compound; space group; case; method; workfunction [eV]
HfMoN; P4/nmm; (001) slab; r2SCAN meta-GGA; 2.95
TaNbN3; R-3; (2-1-13) slab; r2SCAN meta-GGA; 3.73
Sc2GaAl5; P4/mmm; (113) surface; r2SCAN meta-GGA; 4.08
LuGa3; P63/mmc; (10-11) slab; r2SCAN meta-GGA; 4.16
AcPtSb; P63/mmc; (10-13) surface; r2SCAN meta-GGA; 3.21
Sc4ZrAu5; C2/m; (11-2) slab; r2SCAN meta-GGA; 3.71
Y2TcRuBeB3; Pc; (010) surface; r2SCAN meta-GGA; 4.09
HfZnAl2; P4/mmm; (101) slab; r2SCAN meta-GGA; 4.06